{"formula": "ordered GaP0.375As0.5Sb0.125", "sg": "Pm", "xc": "GW (G₀W₀@r2SCAN)", "calculated bandgap energy [eV]": 1.24}
{"formula": "In3AlBi4", "sg": "Pm", "case": "on the lattice of In3AlSb4", "xc": "HSE06", "calculated bandgap energy [eV]": 0.00}